rVV10 gives a neutral Se antisite on the S site (Se_S) (site 2 of 3) in orthorhombic Mo2S3Se (No. 26) (relative to the pure elements, supercell of 24 atoms) an energy of formation of 0.59 eV.
r2SCAN+rVV10 predicts that a neutral O vacancy (V_O) (next to 3 Al and 1 Mg) in rhombohedral Mg2GaAl3O8 (No. 160) (relative to the pure elements, supercell of 56 atoms) (remark: doubtful: it includes the strain energy of another functional's geometry) has an energy of formation of 7.31 eV.
r2SCAN+SOC gives a neutral C interstitial in Pd2AuIn (P4/mmm) (32-atom cell, from the pure elements) (remark: doubtful: it includes the strain energy of another functional's geometry) an energy of formation of 3.45 eV.
mBEEF predicts that a neutral P-on-Sb antisite (next to 1 Al and 3 In) in In4Al4P5Sb3 (Pm) (64-atom cell, from the pure elements) (remark: doubtful: it includes the strain energy of another functional's geometry) has an energy of formation of -0.61 eV.
HSE06 gives a neutral Zn interstitial (Zn_i) in tetragonal Y3Zn (No. 123) (32-site supercell, μ_Y at the Y-rich limit) (remark: doubtful: it includes the strain energy of another functional's geometry) an energy of formation of 1.19 eV.
PET-OMat-S (machine-learned potential) predicts that a neutral Se vacancy (V_Se) (site 2 of 5) in triclinic Ti2Sn2SSe7 (No. 1) (relative to the pure elements, supercell of 36 atoms) (remark: doubtful: it includes the strain energy of another functional's geometry) has an energy of formation of 0.10 eV.
r2SCAN gives a neutral interstitial Xe atom (Xe_i) in monoclinic La3Rh2Pt7 (No. 12) (relative to the pure elements, supercell of 36 atoms) an energy of formation of 8.04 eV.
PBEsol predicts that a neutral interstitial H atom (H_i) in tetragonal Ti4TaC4 (No. 87) (relative to the pure elements, supercell of 36 atoms) has an energy of formation of -0.80 eV.
HSE06 predicts that a neutral Ge interstitial in La6Ge2AsTe3 (P-1) (36-atom cell, from the pure elements) (remark: doubtful: it includes the strain energy of another functional's geometry) has an energy of formation of 1.70 eV.
PBEsol gives a neutral Be vacancy (V_Be) in rhombohedral BeCd3S2Te2 (No. 160) (relative to the pure elements, supercell of 32 atoms) (remark: doubtful) an energy of formation of 2.30 eV.
HSE06 predicts that a neutral Ag antisite on the Na site (Ag_Na) in tetragonal NaAgC2 (No. 123) (relative to the pure elements, supercell of 32 atoms) (remark: doubtful: it includes the strain energy of another functional's geometry) has an energy of formation of 2.18 eV.
r2SCAN+rVV10 predicts that a neutral Al antisite on the Cu site (Al_Cu) (next to 4 Al, 2 Cu and 2 V) in orthorhombic VCu5Al2 (No. 47) (relative to the pure elements, supercell of 32 atoms) (remark: doubtful: it includes the strain energy of another functional's geometry) has an energy of formation of 0.19 eV.